Calculated properties

We ran optB88-vdW//r2SCAN+rVV10 on the reaction [C5HF6O2]* + MoCl5 → Cl* + [C5HF6O2]MoCl4 at a full inhibitor layer of hexafluoroacetylacetone (enol) (bound by Hhfac + NH2* → C5HO2F6* + NH3; 1.7 per nm²) on amorphous Si3N4 with 4.3×10¹⁴ cm⁻² NH2 and 4.3×10¹⁴ cm⁻² NH (1.16 nm² of surface per supercell) (remark: not checked against measurements; its edge-sharing tetrahedra may be unusually reactive; one patch of a glass that a learned potential made; the slab has a lower form) and found that its E(adsorbed products) − E(separated reactants) is -0.50 eV and its overall reaction energy, separated reactants to separated products is 0.02 eV.
When the reaction Ru(cymene)(tmm)* + O* → Ru(cyclo[C(C(CH3)2)CHCHC(CH3)CHCH])(tmm)* + OH* on Ru(0001) (cymene: p-cymene, tmm: trimethylenemethane) is calculated with RPBE//rev-vdW-DF2 (remark: this method puts whole depositions too far uphill), the reaction energy with each species adsorbed separately is -1.57 eV.
We ran r2SCAN+rVV10//rev-vdW-DF2 on the CH2C + O → CHC + OH reaction with all species adsorbed on Rh(211) (remark: not checked against measurements; the slab's lower magnetic state isn't used) and found that its reaction energy with each species adsorbed separately is -0.72 eV.
We ran rev-vdW-DF2//r2SCAN+rVV10 on the reaction F* + BuSH → SBu* + HF (BuSH = butanethiol) on TiN(111) surface with 1 ML of F at the lattice positions of the next N layer (0.93 nm² of surface per supercell) (remark: not checked against measurements) and found that its E(adsorbed products) − E(separated reactants) is -0.22 eV, its overall reaction energy, separated reactants to separated products is 0.09 eV and its energy cost of desorbing the volatile by-product is 0.30 eV.
When the reaction Ru(tmm)(CO)3 → Ru(tmm)(CO)2* + CO (Ru(tmm)(CO)3 = tricarbonyl(trimethylenemethane)ruthenium) at a full inhibitor layer of butanethiol (bound by BuSH + OH* → C4H9S* + H2O; 3.1 per nm²) on amorphous Ta2O5 with 4.7×10¹⁴ OH/cm² (1.27 nm² of surface per supercell) is calculated with r2SCAN+rVV10 (remark: not checked against measurements; one patch of a glass that a learned potential made; the slab has a lower form), the E(adsorbed products) − E(separated reactants) is 0.98 eV and the overall reaction energy, separated reactants to separated products is 1.00 eV.
When the reaction [C7H17NO2Si]H* + Ru(EtCp)2 → [C7H17NO2Si]Ru(EtCp)* + EtCpH (Ru(EtCp)2 = bis(ethylcyclopentadienyl)ruthenium) at a full inhibitor layer of (3-aminopropyl)triethoxysilane (bound by APTES + H* → SiC7H18NO2* + C2H6O; 1.4 per nm²) on amorphous SiO2 with 4.1×10¹⁴ OH/cm² (1.45 nm² of surface per supercell) is calculated with ωB97M-V//r2SCAN+rVV10 (remark: not checked against measurements; one patch of a glass that a learned potential made; the slab has a lower form), the E(adsorbed products) − E(separated reactants) is 1.73 eV.
When the reaction W(C2H5)F4* → W(C2H5)F3* + F* on W(110) is calculated with rev-vdW-DF2 (remark: this method puts whole depositions too far uphill), the reaction energy with each species adsorbed separately is -0.48 eV.
We ran RPBE//r2SCAN+rVV10 on the reaction aniline → NHPh* + H* (by N-H scission, with the H going to the surface's O) on Mo(110), with half a layer of O in threefold hollows (2×1) (1.12 nm² cell) (remark: not checked against measurements) and found that its reaction energy from the separated reactants to the adsorbed products, with the surface annealed is 0.65 eV.
We ran HSE06-D3(BJ)//r2SCAN+rVV10 on the reaction O-H* + Ru(EtCp)2 → O-Ru(EtCp)* + EtCpH (Ru(EtCp)2 = bis(ethylcyclopentadienyl)ruthenium) at a full inhibitor layer of bis(dimethylamino)dimethylsilane (bound by SiMe2(NMe2)2 + H* → SiC4H12N* + C2H7N; 1.7 per nm²) on amorphous HfO2 with 6.7×10¹⁴ OH/cm² (1.19 nm² of surface per supercell) (remark: not checked against measurements; a surface atom is drawn up, over an unknown barrier; one patch of a glass that a learned potential made; the separated products may be too high) and found that its overall reaction energy, separated reactants to separated products is 3.36 eV.
When the reaction O-H* + GaMe3 → O-GaMe2* + CH4 (GaMe3 = trimethylgallium) on amorphous Al2O3 with 7.2×10¹⁴ OH/cm² (1.11 nm² of surface per supercell) is calculated with r2SCAN+rVV10 (remark: not checked against measurements; one patch of a glass that a learned potential made; the slab has a lower form), the E(adsorbed products) − E(separated reactants) is -2.53 eV, the overall reaction energy, separated reactants to separated products is -2.35 eV and the energy cost of desorbing the volatile by-product is 0.18 eV.
When the reaction CNH2* → NH2* + C* on Si-terminated HfSi(210) (axes b < c < a) is calculated with rev-vdW-DF2 (remark: not checked against measurements; the surface itself rearranges), the reaction energy with each species adsorbed separately is 0.25 eV.
When splitting of chemisorbed AlBrCl3 into adsorbed AlBrCl2 and a chlorine adatom on Al-terminated Al3Ta(110) is calculated with RPBE//rev-vdW-DF2 (remark: this method puts whole depositions too far uphill), the reaction energy with each species adsorbed separately is -0.34 eV.
We ran optB88-vdW//rev-vdW-DF2 on the reaction SiI3OH* → SiI3* + OH* on Si-terminated tetragonal MoSi2(112) (remark: not checked against measurements) and found that its reaction energy with each species adsorbed separately is -1.30 eV.
We ran r2SCAN+rVV10//rev-vdW-DF2 on CH2C(C)O(ads) → CH2CO(ads) + C(ads) on Pt(111) (remark: not checked against measurements) and found that its reaction energy with each species adsorbed separately is -0.52 eV.
We ran RPBE//rev-vdW-DF2 on splitting of chemisorbed CH3CHCHC into adsorbed CH2CHCHC and a hydrogen adatom on Al-terminated RuAl(100) (remark: not checked against measurements) and found that its reaction energy with each species adsorbed separately is 0.34 eV.
We ran r2SCAN+rVV10 on the reaction [C4H9O3P]H* + HfCp(NMe2)3 → [C4H9O3P]Hf(C5H5)(NMe2)2* + HNMe2 (HfCp(NMe2)3 = (cyclopentadienyl)tris(dimethylamido)hafnium) at a full inhibitor layer of butylphosphonic acid (bound by BuPO3H2 → PC4H10O3* + ½ H2; 5.4 per nm²), less one molecule per cell, on pristine Cu(111) (1.48 nm² of surface per supercell) (remark: not checked against measurements; the reference layer relaxed to a lower form; the separated products may be too high) and found that its overall reaction energy, separated reactants to separated products is 0.92 eV.